orthorhombic WMoS2Se2 (space group Pmm2, No. 25), neutral S vacancy (next to 1 Mo and 2 W), 24-atom simulation cell; r²SCAN+rVV10; mean outward displacement of first-shell atoms from the defect site: -0.028 Å; largest atomic shift in the host crystal: 0.038 Å
monoclinic W2TiVO8 (space group P2/m, No. 10), neutral O vacancy (next to 2 V and 1 W), 24-atom simulation cell; DFT (r2SCAN) (remark: not the ground state); mean outward displacement of first-shell atoms from the defect site: -0.232 Å; largest atomic shift in the host crystal: 0.441 Å
orthorhombic SnIn2GeP4 (space group Fmm2, No. 42), neutral In on the Sn site, 32-atom simulation cell; DFT (r2SCAN); mean outward displacement of first-shell atoms from the defect site: -0.034 Å; largest atomic shift in the host crystal: 0.196 Å
orthorhombic Ta2NbN3 (space group Amm2, No. 38), neutral Nb vacancy, 30-atom simulation cell; DFT (r2SCAN); mean outward displacement of first-shell atoms from the defect site: 0.114 Å; largest atomic shift in the host crystal: 0.137 Å
SnGe2Si3N8 (space group R-3m), neutral N vacancy (next to 1 Ge and 3 Si), 28-atom cell; DFT (r2SCAN); mean outward displacement of first-shell atoms from the defect site: 0.054 Å; largest atomic shift in the host crystal: 0.095 Å
Sr2Bi3 (space group Pnna), neutral Sr vacancy (site 2 of 2), 40-atom cell; DFT (r2SCAN); mean outward displacement of first-shell atoms from the defect site: -0.058 Å; largest atomic shift in the host crystal: 0.161 Å
tetragonal Ga2Se3 (space group I41md, No. 109), neutral Se vacancy (3-fold site), 40-atom simulation cell; hybrid DFT (HSE06); mean outward displacement of first-shell atoms from the defect site: 0.051 Å; largest atomic shift in the host crystal: 1.064 Å
MgZn5SSe5 (space group Pm), neutral Mg-on-Zn antisite (site 4 of 5), 24-atom cell; hybrid DFT (HSE06); mean outward displacement of first-shell atoms from the defect site: 0.064 Å; largest atomic shift in the host crystal: 0.089 Å
monoclinic Y3Mn2Ge7 (space group P2/m, No. 10), neutral Ge on the Mn site, 24-atom simulation cell; DFT (r2SCAN); mean outward displacement of first-shell atoms from the defect site: 0.185 Å; largest atomic shift in the host crystal: 0.371 Å
orthorhombic Ti3Ir2NiInAl2 (space group Amm2, No. 38), neutral Al on the Ir site, 27-atom simulation cell; DFT (r2SCAN); mean outward displacement of first-shell atoms from the defect site: 0.036 Å; largest atomic shift in the host crystal: 0.065 Å
monoclinic TiSn2PtSe8 (space group P2/m, No. 10), neutral Pt on the Se site (next to 2 Sn and 1 Ti), 24-atom simulation cell; r²SCAN+rVV10; mean outward displacement of first-shell atoms from the defect site: -0.273 Å; largest atomic shift in the host crystal: 0.401 Å
V5Se2S2 (space group C2/m), neutral V vacancy (next to 2 S, 2 Se and 8 V), 27-atom cell; DFT (r2SCAN); mean outward displacement of first-shell atoms from the defect site: -0.009 Å; largest atomic shift in the host crystal: 0.116 Å
tetragonal MgZnGa6 (space group P4/mmm, No. 123), neutral Mg vacancy, 32-atom simulation cell; DFT-PBEsol; mean outward displacement of first-shell atoms from the defect site: -0.096 Å; largest atomic shift in the host crystal: 0.163 Å
trigonal Sc3RuCo2Ga3 (space group P31m, No. 157), neutral Ru on the Ga site, 27-atom simulation cell; DFT (r2SCAN); mean outward displacement of first-shell atoms from the defect site: 0.014 Å; largest atomic shift in the host crystal: 0.136 Å
tetragonal CaYPt2 (space group P4/mmm, No. 123), neutral Pt on the Y site, 32-atom simulation cell; DFT (r2SCAN); mean outward displacement of first-shell atoms from the defect site: -0.010 Å; largest atomic shift in the host crystal: 0.160 Å
RaPdO3 (space group P63mc), neutral O vacancy, 30-atom cell; DFT (r2SCAN); mean outward displacement of first-shell atoms from the defect site: -0.038 Å; largest atomic shift in the host crystal: 0.168 Å
monoclinic Sn3Si13 (space group Cm, No. 8), neutral Sn vacancy (site 1 of 3), 32-atom simulation cell; DFT (r2SCAN); mean outward displacement of first-shell atoms from the defect site: -0.509 Å; largest atomic shift in the host crystal: 1.294 Å
triclinic TeI4 (space group P-1, No. 2), neutral I vacancy (site 4 of 4), 30-atom simulation cell; rVV10; mean outward displacement of first-shell atoms from the defect site: -0.021 Å; largest atomic shift in the host crystal: 0.186 Å
hexagonal Ca3SiO5 (space group P63mc, No. 186), neutral Ca vacancy, 36-atom simulation cell; hybrid DFT (HSE06); mean outward displacement of first-shell atoms from the defect site: 0.199 Å; largest atomic shift in the host crystal: 0.505 Å
monoclinic Ge8Si5C3 (space group Cm, No. 8), neutral C vacancy (site 1 of 3), 48-atom simulation cell; DFT (r2SCAN); mean outward displacement of first-shell atoms from the defect site: -0.849 Å; largest atomic shift in the host crystal: 0.849 Å
InAlPAs (space group P1), neutral P vacancy (next to 3 Al and 1 In), 32-atom cell; DFT (r2SCAN); mean outward displacement of first-shell atoms from the defect site: -0.087 Å; largest atomic shift in the host crystal: 0.570 Å
tetragonal Zr2RuGa8 (space group P4/mmm, No. 123), neutral Zr vacancy, 44-atom simulation cell; DFT (r2SCAN); mean outward displacement of first-shell atoms from the defect site: -0.117 Å; largest atomic shift in the host crystal: 0.136 Å
orthorhombic Pd5CuSn2 (space group Pbam, No. 55), neutral Pd vacancy (site 3 of 3), 32-atom simulation cell; DFT (r2SCAN); mean outward displacement of first-shell atoms from the defect site: -0.035 Å; largest atomic shift in the host crystal: 0.076 Å
monoclinic VPtS4 (space group C2/m, No. 12), neutral Pt vacancy, 36-atom simulation cell; r²SCAN+D3(BJ); mean outward displacement of first-shell atoms from the defect site: -0.076 Å; largest atomic shift in the host crystal: 0.576 Å